First-principles data

## TeBr3 (space group Cm), at 0.5 GPa
rVV10 results
lowest optical phonon at the zone centre (negative if imaginary): 34.50 cm⁻¹

## AsSeCl (space group C2/m), at 3 GPa
DFT (LDA) results
lowest optical phonon at the zone centre (negative if imaginary): 75.76 cm⁻¹

## RhAg4 (space group I4/m), uniaxial strain ε = -1.2% along [001]
PET-OMat-S (machine-learned potential) results
lowest optical phonon at the zone centre (negative if imaginary): 101.9 cm⁻¹

## Ti4ZnC2P (space group P-6m2)
MACE-MPA-0 (machine-learned potential) results
lowest optical phonon at the zone centre (negative if imaginary): 91.23 cm⁻¹

## Hf2GeN (space group P63/mmc), (0001)-plane biaxial strain: +1.2%
DFT-r2SCAN results
lowest optical phonon at the zone centre (negative if imaginary): 65.14 cm⁻¹

## In4Ga3N7 (space group R3m)
DFT-PBEsol results
lowest optical phonon at the zone centre (negative if imaginary): 42.14 cm⁻¹
mean lattice thermal conductivity at 300 K: 49.75 W/(m K)
lattice thermal conductivity across the c axis at 300 K: 56.65 W/(m K)
lattice thermal conductivity along the c axis at 300 K: 35.97 W/(m K)
mean lattice thermal conductivity at 300 K with a single isotope of each element: 51.48 W/(m K)

## Ta2W3 (space group R-3m)
DFT-HSE06 results
lowest optical phonon at the zone centre (negative if imaginary): 154.2 cm⁻¹

## 1T-TiS2 (space group P-3m1), uniaxial strain ε = -2% along [11-20]
DFT (LDA) results
lowest optical phonon at the zone centre (negative if imaginary): 194.1 cm⁻¹

## Sc2B3C (space group Imm2)
DFT-PBEsol results
lowest optical phonon at the zone centre (negative if imaginary): 293.3 cm⁻¹

## Cu2GeS2Se (space group Imm2), (001)-plane biaxial strain: +0.5%
MACE-MPA-0 (machine-learned potential) results
lowest optical phonon at the zone centre (negative if imaginary): 65.74 cm⁻¹

## Ca2InNi2 (space group Immm)
DFT-PBEsol results
lowest optical phonon at the zone centre (negative if imaginary): 100.2 cm⁻¹

## LaRh2Zn3 (space group P6/mmm), uniaxial strain ε = +2% along [1-100]
DFT-r2SCAN results
lowest optical phonon at the zone centre (negative if imaginary): 84.47 cm⁻¹

## SrLaAsS (space group R3m), +1.8% shear, axes [11-20] and [0001]
DFT-r2SCAN results
lowest optical phonon at the zone centre (negative if imaginary): 92.97 cm⁻¹
mean electronic relative permittivity: 7.526
long-wavelength refractive index (mean over directions): 2.743

## BAlAs2 (space group Pmm2), (001)-plane biaxial strain: -3%
PET-OMat-S+D3(BJ) (machine-learned potential) results
lowest optical phonon at the zone centre (negative if imaginary): 39.27 cm⁻¹

## MnNbAl (space group P63/mmc)
SevenNet-l3i5 (machine-learned potential) results
lowest optical phonon at the zone centre (negative if imaginary): 64.12 cm⁻¹

## Pb3GeS3Se (space group Pmmm)
DFT-PBEsol results
lowest optical phonon at the zone centre (negative if imaginary): -127.8 cm⁻¹

## Hf2NiAg (space group Fm-3m)
PET-OMat-S (machine-learned potential) results
lowest optical phonon at the zone centre (negative if imaginary): 37.49 cm⁻¹

## Ni2Ga2Al (space group P-3m1), (0001)-plane biaxial strain: +1%
DFT-HSE06 results
lowest optical phonon at the zone centre (negative if imaginary): 148.3 cm⁻¹

## Nb2VC3 (space group P-3m1)
PET-OMAD-S (machine-learned potential) results
lowest optical phonon at the zone centre (negative if imaginary): 127.2 cm⁻¹

## AuGeP (space group R3m)
DFT-PBEsol results
lowest optical phonon at the zone centre (negative if imaginary): 35.84 cm⁻¹

## Pd2AuZn3 (space group P4/mmm)
DFT-HSE06 results
lowest optical phonon at the zone centre (negative if imaginary): 59.43 cm⁻¹

## Ga3AlN4 (space group R3m)
DFT-HSE06 results
lowest optical phonon at the zone centre (negative if imaginary): 108.6 cm⁻¹

## SbAsN6 (space group R3), uniaxial strain ε = +1% along [11-20]
DFT-r2SCAN results
lowest optical phonon at the zone centre (negative if imaginary): 129.9 cm⁻¹

## MnAu4 (space group I4/m)
DFT-r2SCAN results
lowest optical phonon at the zone centre (negative if imaginary): 58.37 cm⁻¹